Simulation summary

Formula  Space group  System  Theory  Remark  Residual electrical resistivity of the up-spin subband alone (initial moments taken as spin up) [uOhm cm]  ρ_0↓ (↓ = spin antiparallel to the starting moments) [uOhm cm]
AlCo  Pm-3m  randomly located carbon interstitial defects (C_i), 11.8 per 100 lattice sites, begun with parallel moments, atoms at rest, averaged over directions  r2SCAN + Kubo-Greenwood on PBEsol geometries  not checked against measurements; a cell changed shape, which a film might not allow; not fully relaxed; this functional tends to overestimate metals' moments  280  440